First-principles data

- La3O4I (P4/mmm, #123): r²SCAN lowest zone-center optical phonon frequency (negative if imaginary) 40.11 1/cm, average high-frequency dielectric constant 4.329, direction-averaged n(0) 2.081, Δn (ne − no) -0.146